DFT results

crystal & case & method & remark & log10 of the ratio of the uptake rate on H-terminated Si to that on Si$_3$N$_4$ at 150 °C & log10 of the ratio of the uptake rate on H-terminated Si to that on Si$_3$N$_4$ at 250 °C & log10 of the ratio of the uptake rate on H-terminated Si to that on Si$_3$N$_4$ at 350 °C \\
\hline
Si(100)-(2×1), with one H on each dimer atom versus amorphous Si3N4 with 4.3 NH2 and 4.3 NH per nm² & initial uptake of bis(acetylacetonato)dioxomolybdenum with no inhibitor, precursor pressure at the surface 10 Pa & transition-state theory on HSE06-D3(BJ)//r2SCAN+rVV10 (no better than guessing on published processes) & r2SCAN+rVV10 missed its lab check on sticking probabilities; first steps on ideal surfaces, not a film's selectivity; one patch of a glass that a learned potential made; the slab has a lower form; this approach missed its lab check on selectivity; uptake on Si3N4 may be too low & -4.4 & -4.4 & -3.7 \\